Formula & Symmetry & Theory & Result & measured \\
\hline
Sn$_4$As$_3$ & R-3m & anisotropic Eliashberg theory in PBEsol & superconducting transition temperature from anisotropic Eliashberg theory 0.4 K & superconducting temperature 1.2 K (laitakarite type) \\
TiFeCoAl & F-43m & DD-r2SCANH & calculated band gap E$_g$ 0.64 eV & - \\